Calculated properties

Lu<sub>6</sub>Ba<sub>4</sub>O<sub>13</sub> (Iba2, orthorhombic) by r²SCAN → bulk modulus 107 GPa
ZnPt<sub>2</sub>Sr (R-3m, rhombohedral) by r²SCAN → bulk modulus 119 GPa
Ga<sub>4</sub>ZnRh<sub>3</sub>Sr<sub>2</sub> (P-4m2, tetragonal) by r²SCAN → bulk modulus 93 GPa
MoLaO<sub>4</sub> (Cmcm, orthorhombic) by r2SCAN+U → bulk modulus 84 GPa
ZrY<sub>4</sub>Si<sub>3</sub> (P-31m, trigonal) by r²SCAN → bulk modulus 81 GPa
C<sub>24</sub>H<sub>24</sub>MnN<sub>6</sub>O<sub>8</sub>S<sub>2</sub> (P-1, triclinic) by r2SCAN+rVV10 → bulk modulus 26 GPa
GaNiEr (Pnma, orthorhombic) by r²SCAN → bulk modulus 105 GPa
Na2W2O7 (Cmc21) by r²SCAN → bulk modulus 88 GPa
CaSb<sub>2</sub>F<sub>12</sub> (C2, monoclinic) by r2SCAN+rVV10 → bulk modulus 19 GPa
YNi4In6 (I-42m) by r²SCAN → bulk modulus 98 GPa
Fe<sub>4</sub>V (I4/m, tetragonal) by r²SCAN → bulk modulus 166 GPa
InAg<sub>2</sub>SrS<sub>4</sub> (I-42m, tetragonal) by r²SCAN → bulk modulus 55 GPa
AgInZrS4 (Imma) by r²SCAN → bulk modulus 72 GPa
AlAu<sub>4</sub>Ag<sub>3</sub> (P4/mmm, tetragonal) by r²SCAN → bulk modulus 128 GPa
AlFe<sub>6</sub>Si (P4/mmm, tetragonal) by r²SCAN → bulk modulus 164 GPa
Sr<sub>6</sub>Ge<sub>5</sub>N<sub>2</sub> (Pmmn, orthorhombic) by r²SCAN → bulk modulus 49 GPa
LaYCu (I4mm) by r²SCAN → bulk modulus 46 GPa
ScSbO<sub>4</sub> (I4<sub>1</sub>md, tetragonal) by r²SCAN → bulk modulus 192 GPa
Sc<sub>2</sub>MgF<sub>8</sub> (C2/m, monoclinic) by r²SCAN → bulk modulus 85 GPa
La3Mg4Rh4 (Immm) by r²SCAN → bulk modulus 75 GPa
CuY<sub>2</sub>Te (Cmcm, orthorhombic) by r2SCAN+rVV10 → bulk modulus 69 GPa
Ga<sub>3</sub>AgCa<sub>3</sub>Ge<sub>2</sub> (P-62m, hexagonal) by r²SCAN → bulk modulus 60 GPa
La2Au4InSi3 (P-4m2) by r²SCAN → bulk modulus 106 GPa
PrIn2Cl5 (#62) by r2SCAN+rVV10 → bulk modulus 24 GPa